Computed values

According to r2SCAN, monoclinic LiAu₂Zn₂ (C2/m) has an interband ε2 (0.5 eV) of 42, an interband ε2 (0.75 eV) of 45, an interband ε2 (1 eV) of 26, an interband ε2 (1.25 eV) of 26, an interband ε2 (1.5 eV) of 25 and an interband ε2 (2 eV) of 13.
According to r²SCAN+U, vanadium(IV) oxide(B) (C2/m) has an interband ε2 (3 eV) of 2.3 and an interband ε2 (5 eV) of 5.9.
According to r2SCAN, rhombohedral Na₂Ag₃Zn (R-3m) has an interband ε2 (3 eV) of 2.0 and an interband ε2 (5 eV) of 2.2.
At the r2SCAN level, orthorhombic SmNiGa₂ (Cmmm) shows an interband ε2 (3 eV) of 8.6 and an interband ε2 (5 eV) of 9.5.